DFT results

Formula	Space group	System	Functional	Remark	Result
rhombohedral GeSb2SeTe3	R3m	two-dimensional (2D) nanosheet, 2 layers	rev-vdW-DF2	-	avg. NN distance rNN 2.951 Å; thickness d from the bottommost to the topmost atom 24.52 Å; mean layer spacing 13.71 Å
MnP-type zirconium monotelluride(100) slab	-	7.4 Å film	PBE	-	avg. NN distance rNN 2.859 Å; slab thickness between the outermost nuclei 7.832 Å; minimum interatomic distance 2.826 Å
orthorhombic Ti2CSi(100) slab	Pmn21	4.5 Å film	PBE	-	avg. NN distance rNN 2.142 Å; slab thickness between the outermost nuclei 3.215 Å; minimum interatomic distance 1.966 Å
layered alpha-lithium aluminium oxide(11-20) slab	-	8.4 Å film	PBEsol	-	avg. NN distance rNN 1.876 Å; slab thickness between the outermost nuclei 7.030 Å; minimum interatomic distance 1.764 Å
orthorhombic NiFeB2(010) slab	Pmc21	7.9 Å film	PBE	doubtful	avg. NN distance rNN 1.917 Å; slab thickness between the outermost nuclei 6.648 Å; minimum interatomic distance 1.697 Å
rock-salt strontium monoselenide(110) slab	Fm-3m	8.8 Å film	r2SCAN	-	avg. NN distance rNN 3.018 Å; slab thickness between the outermost nuclei 6.653 Å; minimum interatomic distance 2.997 Å
monoclinic Ni3CoSi4(100) slab	P21/m	7.7 Å film	PBE	-	avg. NN distance rNN 2.293 Å; slab thickness between the outermost nuclei 6.744 Å; minimum interatomic distance 2.279 Å
tetragonal ordered Ca0.5Sr0.5O2(100) slab	I422	7.3 Å film	PBEsol	-	avg. NN distance rNN 1.811 Å; slab thickness between the outermost nuclei 5.563 Å; minimum interatomic distance 1.487 Å
tetragonal Ga5Mo2(100) slab	P4/mbm	13.7 Å film	PBE	-	avg. NN distance rNN 2.652 Å; slab thickness between the outermost nuclei 12.91 Å; minimum interatomic distance 2.551 Å
monoclinic ordered Hf0.8Zr0.2C(100) slab	C2/m	18.9 Å film	PBEsol	-	avg. NN distance rNN 2.235 Å; slab thickness between the outermost nuclei 17.55 Å; minimum interatomic distance 2.116 Å
PtPb4	P4/nbm	(100) surface, 6.7 Å film	PBEsol	-	avg. NN distance rNN 2.850 Å; slab thickness between the outermost nuclei 4.283 Å; minimum interatomic distance 2.801 Å
trigonal In3NiPd(11-20) slab	P3m1	6.7 Å film	PBEsol	-	avg. NN distance rNN 2.649 Å; slab thickness between the outermost nuclei 4.684 Å; minimum interatomic distance 2.539 Å
molybdenum	-	(111) thin film, about 8 Å thick, with Fe for the outermost Mo	PBEsol	-	avg. NN distance rNN 2.503 Å; thickness d from the bottommost to the topmost atom 6.454 Å; nearest-neighbour distance from a substitution site to the rest of the slab 2.329 Å
orthorhombic Al2GaSb3(010) slab	Imm2	19.6 Å film	r2SCAN	-	avg. NN distance rNN 2.662 Å; slab thickness between the outermost nuclei 17.97 Å; minimum interatomic distance 2.643 Å
monoclinic PdPtGeSi(010) slab	P21/m	5.4 Å film	PBEsol	-	avg. NN distance rNN 2.410 Å; slab thickness between the outermost nuclei 3.695 Å; minimum interatomic distance 2.378 Å
rhombohedral NiCoLa2(11-20) slab	R3m	8.1 Å film	PBE	doubtful: the cell's symmetry or starting geometry may have kept it from a lower structure	avg. NN distance rNN 2.396 Å; slab thickness between the outermost nuclei 6.313 Å; minimum interatomic distance 2.206 Å